Crystal & Symmetry & Method & net spin moment [Bohr magnetons per atom] \\
\hline
hexagonal sodium barium silver phosphide (NaBa$_2$AgP$_2$) & P$\bar{6}$m2 & r²SCAN+rVV10 & 0.00 \\
defect chalcopyrite HgGa$_2$Se$_4$ & I$\bar{4}$ & r²SCAN+rVV10 & 0.00 \\
CsTlAgF6 & I-4m2 & r2SCAN & 0.00 \\
Th4Mn6Ge4C3 & C2/m & r2SCAN & 0.00 \\
Au3NbTe4 & P-42m & r²SCAN+rVV10 & 0.00 \\
rhombohedral Pb(OH)$_3$ & R3 & r²SCAN+rVV10 & 0.00 \\
triclinic NH$_4$PBr$_3$Cl & P$\bar{1}$ & r²SCAN+D4 & 0.00 \\
cubic manganese ruthenium silicide (Mn$_2$RuSi) & F$\bar{4}$3m & r2SCAN & 0.00 \\
tetragonal CeAsS & P4/nmm & PBE & 0.23 \\
Li3MoCl6 & R3m & r²SCAN+D4 & 0.00 \\
orthorhombic zinc cobalt sulfide (ZnCo$_2$S$_4$) & Pnma & r2SCAN & 0.00 \\
orthorhombic W$_2$O$_3$Cl$_4$ & Pnnm & r²SCAN+rVV10 & 0.00 \\
monoclinic TeClF$_5$ & P2$_1$ & r²SCAN+D4 & 0.00 \\
ThUN2 & R-3m & r2SCAN & 0.45 \\
tetragonal protactinium rhodium antimonide (Pa$_2$RhSb$_4$) & P$\bar{4}$m2 & PBE & 0.00 \\
tetragonal manganese iron carbide (MnFe$_7$C) & I$\bar{4}$m2 & r2SCAN & 2.29 \\